Computed values

Compound & Symmetry & System & Method & Remark & Nearest-neighbour distance d$_{NN}$ of Ce (neighbour: Se), charge +1 [angstrom] & Δr(Ce) from the lattice site, q = +1 [angstrom] & Nearest-neighbour distance d$_{NN}$ of Ce (neighbour: Se), charge -1 [angstrom] & Δr(Ce) from the lattice site, q = -1 [angstrom] & Nearest-neighbour distance d$_{NN}$ of Ce (neighbour: Se), charge -3 [angstrom] & Δr(Ce) from the lattice site, q = -3 [angstrom] \\
\hline
cristobalite-like germanium diselenide & I$\bar{4}$2d, no. 122 & Ce incorporated on the Ge sublattice & DFT-HSE06 & this charge state isn't settled & 2.74 & 2.46 & 2.79 & 1.05 & 2.83 & 0.29 \\